r2SCAN predicts that (O2)Zn2F5 in Cmmm has an EFG tensor eigenvalue Vzz for Zn of -0.84 ×10²¹ V/m², an EFG asymmetry parameter η at the Zn site of 0.41, a Zn quadrupolar coupling magnitude of 2.49 MHz, a highest NQR transition frequency for Zn of 0.724 MHz, an EFG tensor eigenvalue Vzz for O of -13.8 ×10²¹ V/m² and an EFG asymmetry parameter η at the O site of 0.12.
r²SCAN+rVV10 predicts that trigonal KMgRhCl6 in P312 has an EFG tensor eigenvalue Vzz for K of -1.54 ×10²¹ V/m², an EFG asymmetry parameter η at the K site of 0.00, a K quadrupolar coupling magnitude of 2.24 MHz, a highest NQR transition frequency for K of 1.12 MHz, an EFG tensor eigenvalue Vzz for Mg of 0.30 ×10²¹ V/m² and an EFG asymmetry parameter η at the Mg site of 0.00.
r²SCAN+rVV10 gives monoclinic YbSiO2(OH)2 in P2_1/c an EFG tensor eigenvalue Vzz for Si of 3.01 ×10²¹ V/m² and an EFG asymmetry parameter η at the Si site of 0.98.
r2SCAN gives trigonal RbZn2F6 in P-31m an EFG tensor eigenvalue Vzz for Rb of -4.15 ×10²¹ V/m², an EFG asymmetry parameter η at the Rb site of 0.00, a Rb quadrupolar coupling magnitude of 13.4 MHz, a highest NQR transition frequency for Rb of 6.71 MHz, an EFG tensor eigenvalue Vzz for Zn of 0.92 ×10²¹ V/m² and an EFG asymmetry parameter η at the Zn site of 0.00.
r²SCAN+rVV10 gives triclinic BaBi2F12 in P1 an EFG tensor eigenvalue Vzz for Ba of 7.94 ×10²¹ V/m², an EFG asymmetry parameter η at the Ba site of 0.84, a Ba quadrupolar coupling magnitude of 45.3 MHz and a highest NQR transition frequency for Ba of 25.2 MHz.
r2SCAN gives monoclinic CaIn2F8 in C2/m an EFG tensor eigenvalue Vzz for Ca of 2.46 ×10²¹ V/m², an EFG asymmetry parameter η at the Ca site of 0.55, a Ca quadrupolar coupling magnitude of 2.43 MHz, a highest NQR transition frequency for Ca of 0.504 MHz, an EFG tensor eigenvalue Vzz for In of 4.75 ×10²¹ V/m² and an EFG asymmetry parameter η at the In site of 0.01.
r²SCAN+U gives monoclinic SrCr2O4 in P2_1/m an EFG tensor eigenvalue Vzz for Sr of -4.31 ×10²¹ V/m², an EFG asymmetry parameter η at the Sr site of 0.48, a Sr quadrupolar coupling magnitude of 31.8 MHz and a highest NQR transition frequency for Sr of 5.20 MHz.
r2SCAN gives orthorhombic BaAlH5 in Pna2_1 an EFG tensor eigenvalue Vzz for Ba of -2.81 ×10²¹ V/m², an EFG asymmetry parameter η at the Ba site of 0.67, a Ba quadrupolar coupling magnitude of 16.0 MHz, a highest NQR transition frequency for Ba of 8.60 MHz, an EFG tensor eigenvalue Vzz for Al of -1.62 ×10²¹ V/m² and an EFG asymmetry parameter η at the Al site of 0.24.
r²SCAN+rVV10 predicts that triclinic C16H26Cu2N4O12 in P-1 has an EFG tensor eigenvalue Vzz for Cu of -18.7 ×10²¹ V/m², an EFG asymmetry parameter η at the Cu site of 0.08, a Cu quadrupolar coupling magnitude of 99.7 MHz and a highest NQR transition frequency for Cu of 49.9 MHz.
r2SCAN predicts that monoclinic Pd3SnSb2 in P2_1/m has an EFG tensor eigenvalue Vzz for Sn of 10.7 ×10²¹ V/m² and an EFG asymmetry parameter η at the Sn site of 0.44.
r²SCAN+rVV10 predicts that AgSbP2S6 in P-1 has an EFG tensor eigenvalue Vzz for Ag of -6.88 ×10²¹ V/m², an EFG asymmetry parameter η at the Ag site of 0.89, an EFG tensor eigenvalue Vzz for Sb of -8.79 ×10²¹ V/m², an EFG asymmetry parameter η at the Sb site of 0.24, a Sb quadrupolar coupling magnitude of 115 MHz and a highest NQR transition frequency for Sb of 34.2 MHz.
r2SCAN predicts that tetragonal LaCoNiP2 in I-4m2 has an EFG tensor eigenvalue Vzz for La of -0.70 ×10²¹ V/m², an EFG asymmetry parameter η at the La site of 0.00, a La quadrupolar coupling magnitude of 3.49 MHz, a highest NQR transition frequency for La of 0.747 MHz, an EFG tensor eigenvalue Vzz for Co of -2.98 ×10²¹ V/m² and an EFG asymmetry parameter η at the Co site of 0.00.
r²SCAN+rVV10 predicts that monoclinic Rb2N2Te in C2/c has an EFG tensor eigenvalue Vzz for Rb of -1.61 ×10²¹ V/m², an EFG asymmetry parameter η at the Rb site of 0.17, a Rb quadrupolar coupling magnitude of 5.19 MHz, a highest NQR transition frequency for Rb of 2.61 MHz, an EFG tensor eigenvalue Vzz for N of -10.7 ×10²¹ V/m² and an EFG asymmetry parameter η at the N site of 0.00.
r²SCAN+rVV10 gives monoclinic Cs5H3Br2 in C2/m an EFG tensor eigenvalue Vzz for Br of -0.32 ×10²¹ V/m², an EFG asymmetry parameter η at the Br site of 0.98, a Br quadrupolar coupling magnitude of 2.41 MHz and a highest NQR transition frequency for Br of 1.39 MHz.
r2SCAN gives Cu5O2(AsO4)2 in P-1 an EFG tensor eigenvalue Vzz for As of -2.43 ×10²¹ V/m², an EFG asymmetry parameter η at the As site of 0.12, an As quadrupolar coupling magnitude of 18.3 MHz and a highest NQR transition frequency for As of 9.17 MHz.
r2SCAN gives YbFe4Ge2 in P42/mnm an EFG tensor eigenvalue Vzz for Fe of -0.52 ×10²¹ V/m², an EFG asymmetry parameter η at the Fe site of 0.84, an EFG tensor eigenvalue Vzz for Ge of 3.90 ×10²¹ V/m², an EFG asymmetry parameter η at the Ge site of 0.82, a Ge quadrupolar coupling magnitude of 18.5 MHz and a highest NQR transition frequency for Ge of 2.90 MHz.
r2SCAN gives VW4Si10 in I4/mmm an EFG tensor eigenvalue Vzz for V of -3.07 ×10²¹ V/m², an EFG asymmetry parameter η at the V site of 0.00, a V quadrupolar coupling magnitude of 3.86 MHz and a highest NQR transition frequency for V of 0.827 MHz.
r2SCAN predicts that Cu2AgAu2 in P4/mbm has an EFG tensor eigenvalue Vzz for Cu of -1.89 ×10²¹ V/m², an EFG asymmetry parameter η at the Cu site of 0.61, a Cu quadrupolar coupling magnitude of 10.1 MHz, a highest NQR transition frequency for Cu of 5.34 MHz, an EFG tensor eigenvalue Vzz for Ag of 3.35 ×10²¹ V/m² and an EFG asymmetry parameter η at the Ag site of 0.00.
r2SCAN gives tetragonal Fe2Ni9Ga in P4/mmm an EFG tensor eigenvalue Vzz for Fe of 0.35 ×10²¹ V/m², an EFG asymmetry parameter η at the Fe site of 0.00, an EFG tensor eigenvalue Vzz for Ga of 0.04 ×10²¹ V/m², an EFG asymmetry parameter η at the Ga site of 0.00, a Ga quadrupolar coupling magnitude of 0.166 MHz and a highest NQR transition frequency for Ga of 0.083 MHz.
r2SCAN gives trigonal YCuZnP2 in P3m1 an EFG tensor eigenvalue Vzz for Zn of -0.49 ×10²¹ V/m², an EFG asymmetry parameter η at the Zn site of 0.00, a Zn quadrupolar coupling magnitude of 1.45 MHz and a highest NQR transition frequency for Zn of 0.436 MHz.
r²SCAN+rVV10 predicts that Cs2N2Br in C2/m has an EFG tensor eigenvalue Vzz for Cs of 4.13 ×10²¹ V/m², an EFG asymmetry parameter η at the Cs site of 0.91, a Cs quadrupolar coupling magnitude of 0.343 MHz, a highest NQR transition frequency for Cs of 0.067 MHz, an EFG tensor eigenvalue Vzz for N of 8.00 ×10²¹ V/m² and an EFG asymmetry parameter η at the N site of 0.43.
r2SCAN predicts that rhombohedral Sc4CuAu2Ga in R-3m has an EFG tensor eigenvalue Vzz for Cu of 0.13 ×10²¹ V/m², an EFG asymmetry parameter η at the Cu site of 0.00, a Cu quadrupolar coupling magnitude of 0.702 MHz, a highest NQR transition frequency for Cu of 0.351 MHz, an EFG tensor eigenvalue Vzz for Ga of -0.43 ×10²¹ V/m² and an EFG asymmetry parameter η at the Ga site of 0.00.
r²SCAN+rVV10 predicts that orthorhombic Cs2PdBrCl3 in Amm2 has an EFG tensor eigenvalue Vzz for Cs of 4.70 ×10²¹ V/m², an EFG asymmetry parameter η at the Cs site of 0.76, a Cs quadrupolar coupling magnitude of 0.390 MHz, a highest NQR transition frequency for Cs of 0.078 MHz, an EFG tensor eigenvalue Vzz for Br of 39.4 ×10²¹ V/m² and an EFG asymmetry parameter η at the Br site of 0.16.
r2SCAN predicts that rhombohedral CeHO in R-3m has an EFG tensor eigenvalue Vzz for O of -0.166 ×10²¹ V/m², an EFG asymmetry parameter η at the O site of 0.31, an O quadrupolar coupling magnitude of 0.103 MHz, a highest NQR transition frequency for O of 0.030 MHz, an EFG tensor eigenvalue Vzz for H of 0.07 ×10²¹ V/m² and an EFG asymmetry parameter η at the H site of 0.67.